Simulation summary

amorphous HfO2 with 6.7 OH per nm², reaction Hf(NMe2)4 → HfC8H24N4(H)* (in which the surface's O-H bond parts, with what it took from the surface in brackets; Hf(NMe2)4 = tetrakis(dimethylamido)hafnium) at a full inhibitor layer of trichloro(propyl)silane (bound by Si(nPr)Cl3 + H* → SiC3H7Cl2* + HCl; 2.5 per nm²), 1.19 nm² cell by r²SCAN+rVV10 (remark: one patch of a glass that a learned potential made) -> QTAIM charge of the reacting O atom at the transition state -1.32 e, QTAIM charge of the reacting H atom at the transition state 0.57 e, QTAIM charge of the reacting N atom at the transition state -1.22 e
amorphous Al<sub>2</sub>O<sub>3</sub> surface with an OH density of 7.2 nm⁻², reaction O-H* + AlMe2(OiPr) → O-AlMe(OiPr)* + CH4 (AlMe2(OiPr) = isopropoxodimethylaluminium) at a full inhibitor layer of acetylacetone (enol) (bound by Hacac + OH* → C5H7O2* + H2O; 3.6 per nm²), less one molecule per cell,, 1.11 nm² cell by r²SCAN+rVV10 (remark: one patch of a glass that a learned potential made; the slab has a lower form) -> QTAIM charge of the reacting O atom at the transition state -1.55 e, QTAIM charge of the reacting H atom at the transition state 0.42 e, QTAIM charge of the reacting Al atom at the transition state 2.50 e, QTAIM charge of the reacting C atom at the transition state -0.61 e
Cu<sub>2</sub>O(100) with bridging OH at an areal density of 5.6/nm², standing in for copper's native oxide, reaction [C2H3O2]* + Ru(tmm)(CO)3 → [C2H3O2]Ru(tmm)(CO)2* + CO (Ru(tmm)(CO)3 = tricarbonyl(trimethylenemethane)ruthenium) at a full inhibitor layer of acetic acid (bound by AcOH + OH* → C2H3O2* + H2O; 5.6 per nm²), less one molecule per cell,, 1.43 nm² cell by r²SCAN+rVV10 (remark: an unconfirmed saddle) -> QTAIM charge of the reacting O atom at the transition state -1.22 e, QTAIM charge of the reacting Ru atom at the transition state 0.90 e, QTAIM charge of the reacting C atom at the transition state 1.14 e
amorphous SiO2 with 4.1 OH per nm², reaction O-H* + O-Si(SiCl3)Cl2* → (O)2Si(SiCl3)Cl* + HCl (later ligand exchange; following O-H* + Si2Cl6 → O-Si(SiCl3)Cl2* + HCl; the grafted Si is bonded to one O of the surface; SiCl3 = trichlorosilyl), 1.45 nm² cell by r²SCAN+rVV10 (remark: one patch of a glass that a learned potential made) -> q<sub>B</sub>(reacting O, TS) -1.54 e, q<sub>B</sub>(reacting H, TS) 0.63 e, q<sub>B</sub>(reacting Si, TS) 2.28 e, q<sub>B</sub>(reacting Cl, TS) -0.69 e
amorphous Si<sub>3</sub>N<sub>4</sub> film surface with NH<sub>2</sub> and NH site densities of 4.3 and 4.3 nm⁻², respectively, reaction [CHO2]* + Mo(CO)6 → [CHO2]Mo(CO)5* + CO at a full inhibitor layer of HCOOH (bound by HCOOH + NH2* → CHO2* + NH3; 4.3 per nm²), less one molecule per cell,, 1.16 nm² cell by r²SCAN+rVV10 (remark: one patch of a glass that a learned potential made; the slab has a lower form) -> QTAIM charge of the reacting O atom at the transition state -1.22 e, QTAIM charge of the reacting Mo atom at the transition state 1.47 e, QTAIM charge of the reacting C atom at the transition state 1.17 e
hydroxylated ZrO<sub>2</sub>(-111) in the monoclinic phase, with 4.5 bridging OH/nm², reaction C4H9S* + H* → BuSH at a full inhibitor layer of butanethiol (bound by BuSH + OH* → C4H9S* + H2O; 3.0 per nm²), 1.33 nm² cell by r²SCAN+rVV10 -> QTAIM charge of the reacting O atom at the transition state -1.24 e, QTAIM charge of the reacting H atom at the transition state 0.31 e, QTAIM charge of the reacting S atom at the transition state -0.40 e
model native oxide of Mo: a-MoO<sub>3</sub>, 4.1 OH nm⁻², reaction [C2H3O2]* + Ru(tmm)(CO)3 → [C2H3O2]Ru(tmm)(CO)2* + CO (Ru(tmm)(CO)3 = tricarbonyl(trimethylenemethane)ruthenium) at a full inhibitor layer of acetic acid (bound by AcOH + OH* → C2H3O2* + H2O; 4.1 per nm²), less one molecule per cell,, 1.46 nm² cell by r²SCAN+rVV10 (remark: an unconfirmed saddle; one patch of a glass that a learned potential made; the reference layer relaxed to a lower form) -> QTAIM charge of the reacting O atom at the transition state -1.18 e, QTAIM charge of the reacting Ru atom at the transition state 0.88 e, QTAIM charge of the reacting C atom at the transition state 1.16 e
amorphous Ta2O5 with 4.7 OH per nm², reaction O-H* + Ru(tmm)(CO)3 → O-Ru(CO)3(tmm·H)* (Ru(tmm)(CO)3 = tricarbonyl(trimethylenemethane)ruthenium) at a full inhibitor layer of (dimethylamino)trimethylsilane (bound by SiMe3(NMe2) + H* → SiC3H9* + C2H7N; 3.9 per nm²), less one molecule per cell,, 1.27 nm² cell by r²SCAN+rVV10 (remark: one patch of a glass that a learned potential made; the slab has a lower form) -> QTAIM charge of the reacting O atom at the transition state -1.14 e, QTAIM charge of the reacting H atom at the transition state 0.24 e, QTAIM charge of the reacting Ru atom at the transition state 0.97 e, QTAIM charge of the reacting C atom at the transition state -0.19 e